Simulation summary

crystal & system & method & remark & result \\
\hline
a-InGaZnO4 cooled at a rate of 270 × 10¹² K/s & O atom (bonded to 2 Ga and 1 Zn at 1.83 to 1.92 Å), non-defective cell, melt-quench realization 3 & r2SCAN with semicore states & such values missed their lab check; a learned potential made the glass & C_Q(¹⁷O) 5.61 MHz \\
amorphous Si3N4 with 4.3 NH2 and 4.3 NH per nm² & reaction [C2H3O2]* + Ru(dmbd)(CO)3 → [C2H3O2]Ru(dmbd)(CO)2* + CO (Ru(dmbd)(CO)3 = tricarbonyl(2,3-dimethylbutadiene)ruthenium) at a full inhibitor layer of acetic acid (bound by AcOH + NH2* → C2H3O2* + NH3; 4.3 per nm²), 1.16 nm² cell, gas at 10 Pa & transition-state theory on rev-vdW-DF2//r2SCAN+rVV10 & not checked against measurements; a spectator ligand has slipped on or left its metal; from a constrained structure, not a true saddle; its edge-sharing tetrahedra may be unusually reactive; one patch of a glass that a learned potential made; the slab has a lower form; the true top may be higher; with estimated vibrations & log10(net TOF / s⁻¹) at 150 °C, without competing reactions -21.5; log10(net TOF / s⁻¹) at 250 °C, without competing reactions -18.1; log10(net TOF / s⁻¹) at 350 °C, without competing reactions -15.7 \\
surface reaction PH(ads) → H(ads) + P(ads) on Si-terminated Mo3Si(110) & - & r2SCAN+rVV10//rev-vdW-DF2 & not checked against measurements & ΔE_rxn (species adsorbed separately) -0.11 eV \\
cleavage of adsorbed cyclo[CH(SiI2)CHCHCHCH] into adsorbed cyclopentadienyl and adsorbed SiI2 on the Si-terminated CoSi2(111) surface & - & rev-vdW-DF2 & - & r(Si···C) of the scissile bond in the transition structure 2.46 Å; imaginary frequency of the transition state (magnitude, rigid slab) 206 cm-1; net charge on the adsorbate at the saddle point (Bader partitioning) -0.64 e; zero-point energy contribution to the forward activation barrier -0.06 eV \\
surface decomposition of SiH3Br* to SiH2Br* + H* on the Si termination of tetragonal-phase MoSi2(112) & - & harmonic transition-state theory on rev-vdW-DF2 & this method missed its lab check on barriers & log₁₀ of the forward rate constant k_f (s⁻¹) at 200 °C 7.4; log₁₀ of the forward rate constant k_f (s⁻¹) at 300 °C 8.1; log₁₀ of the forward rate constant k_f (s⁻¹) at 400 °C 8.6; log10 k_b (s⁻¹ per site, unit coverages) at 300 °C -0.8; base-10 logarithm of the reactive sticking coefficient at 300 °C -4.1 \\
amorphous indium gallium oxide with an atomic In:Ga ratio of 3:1 & In atom (bonded to 6 O at 2.12 to 2.30 Å), non-defective cell, melt-quench realization 1 & r2SCAN with semicore states & such values missed their lab check, which had only other elements; a learned potential made the glass & quadrupole coupling constant C_Q of ¹¹⁵In -121 MHz \\
hydroxyl-covered monoclinic HfO2(-111) with OH densities of 2.3 nm⁻² (terminal) and 2.3 nm⁻² (bridging) & C atom (in C8H8O2Ru; bonded to H, 2 C and Ru; one of 4 alike) of the adsorbed product of the step Ru(chd)(CO)3 → Ru(chd)(CO)2* + CO (chd = 1,3-cyclohexadiene), at a coverage of 0.76/nm² & r2SCAN+rVV10 & the product may have lower forms & length of the C–H bond 1.09 Å; minimum bond distance r_min(C–C) 1.45 Å; longest C–C bond 1.52 Å; length of the C–Ru bond 2.13 Å; z − z(top heavy atom of the adsorbate-free surface) 3.7 Å \\
Sn at the Σ5 (210)[001] symmetric tilt grain boundary of Ir (fcc) & Ir-site substitution, solute areal density 1.21 nm⁻² & PBEsol + spin-orbit coupling + Landauer transport & the same calculation in r2SCAN missed its lab check on pure metals' clean boundaries; may not be converged & solute-induced increase in specific grain boundary resistance 0.069 fΩ m²; RA 0.565 fΩ m²; ⟨R⟩, average electron reflection probability 52.5 %; Landauer conductance per unit cross-sectional area 0.9288 ×10¹⁵ S/m² \\